formula; symmetry; method; remark; result; measured
MgO(100) (Fm-3m) on Li2AgSb(100) (F-43m); -; r²SCAN+rVV10; -; "work of separation 0.731 J m-2; shortest nearest-neighbour distance across the interface 1.92 Å; interfacial dipole energy -1.25 eV"; -
Fm-3m Ag(100) on Fm-3m SrO(100); -; r²SCAN+rVV10; -; "shortest nearest-neighbour distance across the interface 2.61 Å; interfacial dipole energy 1.86 eV"; -
Nb3N2; Pbcn; r²SCAN+rVV10; -; volume 12.3 Å³/atom; -
CuBr(110) (F-43m) on CuGaS2(101) (I-42d); -; r²SCAN+rVV10; -; "work of separation 0.713 J m-2; shortest nearest-neighbour distance across the interface 2.18 Å; interfacial dipole energy 0.184 eV"; -
NiSi on top of GaAs(110); -; r2SCAN meta-GGA; -; interface energy per unit area 1.26 J m-2; -
WO3; Fd-3m; HSE06 hybrid DFT; -; calculated band gap Eg 3.90 eV; WO3 (P21/c): band gap = 2.6 eV
Nb on top of InGaAs2(001); -; r²SCAN with HSE06 band edges; "this method failed a lab check: a barrier's change between two contacts on one III–V crystal; this method failed a lab check: a barrier's change between two nitrides or other such compounds on Si or Ge"; "barrier height ΦBn -0.0192 eV; barrier height ΦBp 0.538 eV"; -
orthorhombic calcium hafnium oxide; -; r2SCAN meta-GGA; -; volume 12.7 Å³/atom; -
Au(100) (Fm-3m) on LaOS(201) (Cmce); -; r²SCAN+rVV10; -; "shortest nearest-neighbour distance across the interface 2.19 Å; interfacial dipole energy 1.48 eV"; -
MgO(100) (Fm-3m)/LaOBr(001) (P4/nmm); -; r²SCAN+rVV10 with HSE06 band edges; -; "hole barrier from MgO into LaOBr 1.60 eV; electron barrier from LaOBr into MgO 3.27 eV"; -
TlInO2(OH)2; Pm; r2SCAN meta-GGA; -; volume 10.7 Å³/atom; -
Fm-3m Pt(100) on P21/c TaON(111); -; r²SCAN+rVV10; -; "shortest nearest-neighbour distance across the interface 2.02 Å; interfacial dipole energy 0.615 eV"; -